DFT results

Compound	Symmetry	System	Functional	Result
Sc<sub>8</sub>As<sub>4</sub>S<sub>3</sub>	#12	-	DFT (PBEsol)	magnetic moment 0.00 Bohr magnetons per atom
CaSc<sub>5</sub>Pd<sub>6</sub>	#65	neutral Pd monovacancy (VPd), μ_Pd at the Pd-rich limit	DFT (r2SCAN)	defect formation enthalpy ΔH<sub>f</sub> 1.90 eV